Calculated properties

| Formula | Symmetry | Case | Theory | Remark | Principal ²⁹Si hyperfine value (smallest in size) [MHz] | Principal ²⁹Si hyperfine value (middle in size) [MHz] | Principal ²⁹Si hyperfine value (largest in size) [MHz] |
|---|---|---|---|---|---|---|---|
| diamond cubic Si | Fd3̄m | Mo_Si, charge -1, spin 1/2, about D2d symmetry, nucleus: Si with 4 Si at 2.35 to 2.36 Å, 4.51 Å from the atom with the most spin, mean of 8 alike | HSE06 hybrid DFT | the isotropic part lacks core polarization | 1.15 | 1.60 | 1.78 |